| Formula | Symmetry | Method | Result |
|---|---|---|---|
| Ba₂HfPoO₆ | R3̄, No. 148 | a calculation of effective masses (r²SCAN on HSE06's structure, without spin-orbit coupling) | smallest principal effective mass of holes 0.46 m_e; largest principal effective mass of holes 0.55 m_e; energy separation between the highest and second-highest valence bands at the VBM k-point 1.89 eV; smallest splitting between the lowest and next conduction bands near the conduction band minimum 0.18 eV; smallest energy separation to the next band among states near the valence band maximum 1.60 eV |
| YAgS₂ | I4₁md, No. 109 | a calculation of effective masses (r²SCAN on HSE06's structure, without spin-orbit coupling) | smallest principal effective mass of holes 0.44 m_e; largest principal effective mass of holes 4.23 m_e; energy separation between the highest and second-highest valence bands at the VBM k-point 0.00 eV; smallest splitting between the lowest and next conduction bands near the conduction band minimum 0.30 eV; smallest energy separation to the next band among states near the valence band maximum 0.00 eV |
| Pb₄GeS₅ | P1, No. 1 | a calculation of effective masses (r²SCAN on HSE06's structure, without spin-orbit coupling) | smallest principal effective mass of holes 0.62 m_e; largest principal effective mass of holes 0.77 m_e; energy separation between the highest and second-highest valence bands at the VBM k-point 0.81 eV; smallest splitting between the lowest and next conduction bands near the conduction band minimum 0.70 eV; smallest energy separation to the next band among states near the valence band maximum 0.28 eV; r2SCAN max(m_e*, m_h*) over all directions 0.77 m_e |
| SrZn₂As₂ | P3̄m1, No. 164 | a calculation of effective masses (r²SCAN on HSE06's structure, without spin-orbit coupling) | smallest principal effective mass of holes 0.28 m_e; largest principal effective mass of holes 0.63 m_e; energy separation between the highest and second-highest valence bands at the VBM k-point 0.00 eV; smallest splitting between the lowest and next conduction bands near the conduction band minimum 0.56 eV; smallest energy separation to the next band among states near the valence band maximum 0.00 eV; larger of mean m_e* and mean m_h* at the r²SCAN level 0.34 m_e |
| magnesium aluminum oxide spinel | Fd3̄m, No. 227 | a calculation of effective masses (r²SCAN on HSE06's structure, without spin-orbit coupling) | smallest principal effective mass of holes 3.81 m_e; largest principal effective mass of holes 3.81 m_e; energy separation between the highest and second-highest valence bands at the VBM k-point 0.07 eV; smallest splitting between the lowest and next conduction bands near the conduction band minimum 2.79 eV; smallest energy separation to the next band among states near the valence band maximum 0.00 eV |
| octalithium stannate | R3̄, No. 148 | a calculation of effective masses (r²SCAN on HSE06's structure, without spin-orbit coupling) | smallest principal effective mass of holes 2.43 m_e; largest principal effective mass of holes 6.10 m_e; energy separation between the highest and second-highest valence bands at the VBM k-point 0.23 eV; smallest splitting between the lowest and next conduction bands near the conduction band minimum 3.43 eV; smallest energy separation to the next band among states near the valence band maximum 0.00 eV |
| MgHfN₂ | I4₁/amd, No. 141 | a calculation of effective masses (r²SCAN on HSE06's structure, without spin-orbit coupling) | smallest principal effective mass of holes 0.59 m_e; largest principal effective mass of holes 0.74 m_e; energy separation between the highest and second-highest valence bands at the VBM k-point 0.00 eV; smallest splitting between the lowest and next conduction bands near the conduction band minimum 2.06 eV; smallest energy separation to the next band among states near the valence band maximum 0.00 eV |
| calcium gallate | Fd3̄m, No. 227 | a calculation of effective masses (r²SCAN on HSE06's structure, without spin-orbit coupling) | smallest principal effective mass of holes 5.26 m_e; largest principal effective mass of holes 5.26 m_e; energy separation between the highest and second-highest valence bands at the VBM k-point 0.00 eV; smallest splitting between the lowest and next conduction bands near the conduction band minimum 2.85 eV; smallest energy separation to the next band among states near the valence band maximum 0.00 eV |
| MgBe₂P₂ | P3̄m1, No. 164 | a calculation of effective masses (r²SCAN on HSE06's structure, without spin-orbit coupling) | smallest principal effective mass of holes 0.50 m_e; largest principal effective mass of holes 1.36 m_e; energy separation between the highest and second-highest valence bands at the VBM k-point 0.00 eV; smallest splitting between the lowest and next conduction bands near the conduction band minimum 4.57 eV; smallest energy separation to the next band among states near the valence band maximum 0.00 eV |
| Ruddlesden-Popper strontium orthostannate | I4/mmm, No. 139 | a calculation of effective masses (r²SCAN on HSE06's structure, without spin-orbit coupling) | smallest principal effective mass of holes 0.95 m_e; largest principal effective mass of holes 2.52 m_e; energy separation between the highest and second-highest valence bands at the VBM k-point 0.41 eV; smallest splitting between the lowest and next conduction bands near the conduction band minimum 1.71 eV; smallest energy separation to the next band among states near the valence band maximum 0.26 eV |
| AgScTe2 | P3m1 | a calculation of effective masses (r²SCAN on HSE06+D3's structure, without spin-orbit coupling) | smallest principal effective mass of holes 0.22 m_e; largest principal effective mass of holes 0.84 m_e; energy separation between the highest and second-highest valence bands at the VBM k-point 0.00 eV; smallest splitting between the lowest and next conduction bands near the conduction band minimum 1.12 eV; smallest energy separation to the next band among states near the valence band maximum 0.00 eV; larger of mean m_e* and mean m_h* at the r²SCAN level 0.70 m_e |
| cesium silver bismuth chloride double perovskite | Fm3̄m, No. 225 | a calculation of effective masses (r²SCAN on HSE06+D3's structure, without spin-orbit coupling) | smallest principal effective mass of holes 0.46 m_e; largest principal effective mass of holes 0.46 m_e; energy separation between the highest and second-highest valence bands at the VBM k-point 0.80 eV; smallest splitting between the lowest and next conduction bands near the conduction band minimum 1.79 eV; smallest energy separation to the next band among states near the valence band maximum 0.70 eV |
| cadmium indium selenide | I4̄2m, No. 121 | a calculation of effective masses (r²SCAN on HSE06's structure, without spin-orbit coupling) | smallest principal effective mass of holes 0.64 m_e; largest principal effective mass of holes 0.97 m_e; energy separation between the highest and second-highest valence bands at the VBM k-point 0.00 eV; smallest splitting between the lowest and next conduction bands near the conduction band minimum 1.81 eV; smallest energy separation to the next band among states near the valence band maximum 0.00 eV; larger of mean m_e* and mean m_h* at the r²SCAN level 0.72 m_e |
| cubic sodium thioantimonate | - | a calculation of effective masses (r²SCAN on HSE06's structure, without spin-orbit coupling) | smallest principal effective mass of holes 1.613 m_e; largest principal effective mass of holes 1.613 m_e; energy separation between the highest and second-highest valence bands at the VBM k-point 0.00 eV |
| MgGa₂GeO₆ | R3, No. 146 | a calculation of effective masses (r²SCAN on HSE06's structure, without spin-orbit coupling) | smallest principal effective mass of holes 2.60 m_e; largest principal effective mass of holes 2.98 m_e; energy separation between the highest and second-highest valence bands at the VBM k-point 0.20 eV; smallest splitting between the lowest and next conduction bands near the conduction band minimum 3.75 eV; smallest energy separation to the next band among states near the valence band maximum 0.06 eV |
| CdSb₂O₆ | P3̄1m, No. 162 | a calculation of effective masses (r²SCAN on HSE06's structure, without spin-orbit coupling) | smallest principal effective mass of holes 2.01 m_e; largest principal effective mass of holes 13.94 m_e; energy separation between the highest and second-highest valence bands at the VBM k-point 0.31 eV; min[E_CB2(k) − E_CB1(k)] for k near the CBM (r2SCAN) 4.17 eV; smallest energy separation to the next band among states near the valence band maximum 0.03 eV |
| MgBe₂As₂ | P3̄m1, No. 164 | a calculation of effective masses (r²SCAN on HSE06's structure, without spin-orbit coupling) | smallest principal effective mass of holes 0.46 m_e; largest principal effective mass of holes 1.26 m_e; energy separation between the highest and second-highest valence bands at the VBM k-point 0.00 eV; smallest splitting between the lowest and next conduction bands near the conduction band minimum 4.67 eV; smallest energy separation to the next band among states near the valence band maximum 0.00 eV |
| Mg₂GaSbO₆ | R3, No. 146 | a calculation of effective masses (r²SCAN on HSE06's structure, without spin-orbit coupling) | smallest principal effective mass of holes 3.04 m_e; largest principal effective mass of holes 3.74 m_e; energy separation between the highest and second-highest valence bands at the VBM k-point 0.17 eV; smallest splitting between the lowest and next conduction bands near the conduction band minimum 4.40 eV; smallest energy separation to the next band among states near the valence band maximum 0.03 eV |
| Na2Ca3AuSb3 | Amm2 | a calculation of effective masses (r²SCAN on HSE06's structure, without spin-orbit coupling) | smallest principal effective mass of holes 0.19 m_e; largest principal effective mass of holes 1.00 m_e; energy separation between the highest and second-highest valence bands at the VBM k-point 0.85 eV; smallest splitting between the lowest and next conduction bands near the conduction band minimum 1.00 eV; smallest energy separation to the next band among states near the valence band maximum 0.23 eV; larger of mean m_e* and mean m_h* at the r²SCAN level 0.37 m_e |
| LaCu₃Se₃ | P3̄1m, No. 162 | a calculation of effective masses (r²SCAN on HSE06's structure, without spin-orbit coupling) | smallest principal effective mass of holes 0.56 m_e; largest principal effective mass of holes 1.21 m_e; energy separation between the highest and second-highest valence bands at the VBM k-point 0.00 eV; smallest splitting between the lowest and next conduction bands near the conduction band minimum 0.09 eV; smallest energy separation to the next band among states near the valence band maximum 0.00 eV; magnitude of the exchange splitting of the conduction band edge 0.00 eV |
| BaCuSbSe₃ | Cc, No. 9 | a calculation of effective masses (r²SCAN on HSE06's structure, without spin-orbit coupling) | smallest principal effective mass of holes 0.23 m_e; largest principal effective mass of holes 0.67 m_e; energy separation between the highest and second-highest valence bands at the VBM k-point 0.53 eV; smallest splitting between the lowest and next conduction bands near the conduction band minimum 0.17 eV; smallest energy separation to the next band among states near the valence band maximum 0.34 eV; larger of mean m_e* and mean m_h* at the r²SCAN level 0.39 m_e |
| LaSnSbO₆ | R3, No. 146 | a calculation of effective masses (r²SCAN on HSE06's structure, without spin-orbit coupling) | smallest principal effective mass of holes 2.03 m_e; largest principal effective mass of holes 2.52 m_e; energy separation between the highest and second-highest valence bands at the VBM k-point 0.65 eV; smallest splitting between the lowest and next conduction bands near the conduction band minimum 2.82 eV; smallest energy separation to the next band among states near the valence band maximum 0.25 eV |
| ordered ZnGeSb₀.₅P₁.₅ | C2, No. 5 | a calculation of effective masses (r²SCAN on HSE06's structure, without spin-orbit coupling) | smallest principal effective mass of holes 0.35 m_e; largest principal effective mass of holes 0.40 m_e; energy separation between the highest and second-highest valence bands at the VBM k-point 0.06 eV; smallest splitting between the lowest and next conduction bands near the conduction band minimum 0.26 eV; smallest energy separation to the next band among states near the valence band maximum 0.01 eV; larger of mean m_e* and mean m_h* at the r²SCAN level 0.37 m_e |
| NaPb₂LaSe₄ | I4/mmm, No. 139 | a calculation of effective masses (r²SCAN on HSE06's structure, without spin-orbit coupling) | smallest principal effective mass of holes 0.17 m_e; largest principal effective mass of holes 0.40 m_e; energy separation between the highest and second-highest valence bands at the VBM k-point 0.11 eV; smallest splitting between the lowest and next conduction bands near the conduction band minimum 0.23 eV; smallest energy separation to the next band among states near the valence band maximum 0.03 eV; magnitude of the exchange splitting of the conduction band edge 0.00 eV |